Computed values

At the r²SCAN level, MgZnTi2O6 (Cm) shows a me* of 1.48 mₑ.
At the GGA-PBEsol level, InScO3 (R3c) shows a me* of 0.39 mₑ.
According to GGA-PBEsol, InGaAl2O6 (R3) (+3% uniaxial strain along [11-20]) has a me* of 0.28 mₑ.
At the PBE+D3(BJ) level, TiCl4 (P2/c) (lattice parameters set to HfCl4 values) (remark: doubtful) shows a me* of 6.37 mₑ.
According to GGA-PBE, ordered Hf0.5Ti0.5O2 (I-4m2) (+2.25% [110]/[001] shear strain) (remark: doubtful: the cells may differ in a second way, such as a distortion that only some of them made, so their differences needn't come from the stated change) has a me* of 1.01 mₑ.
At the revPBE+D3(BJ) level, AlInO3 (R32) ((0001)-plane biaxial strain: +0.5%) shows a me* of 0.26 mₑ.
At the GGA-PBE level, HfO2 (Pbcn) shows a me* of 1.01 mₑ.
At the GFN1-xTB (tight binding) level, ordered Sn0.1Si0.4Ge0.5 (I-4m2) (+3% (001) biaxial strain, out-of-plane dimension fixed) (remark: doubtful: the gap is so narrow that the bands may be inverted) shows a me* of 0.20 mₑ.
At the DFT-LDA level, TaGaAs2Br2 (Pm) (remark: doubtful) shows a me* of 0.90 mₑ.
According to GGA-PBE, Sn2CdMgO6 (Cm) (uniaxially strained by -1% along [100]) has a me* of 0.23 mₑ.
At the r2SCAN+D3(BJ) level, layered α-AlLiO2 ((0001)-plane biaxial strain: +1.5%) shows a me* of 0.51 mₑ.
According to GGA-PBEsol, SnSi5C6 (C2) (+2.4% (100) biaxial strain, out-of-plane dimension fixed) has a me* of 0.29 mₑ.
According to GGA-PBE, LuAl3O6 (R3) (+0.8% uniaxial strain along [1-100]) has a me* of 0.37 mₑ.
At the GGA-PBE level, Mg2GeSiO6 (R3) shows a me* of 0.40 mₑ.
At the GGA-PBE level, H2SiMoO6 (R-3) shows a me* of 1.29 mₑ.
According to DFT-LDA, ScSbSe2Te (R3m) has a me* of 0.51 mₑ.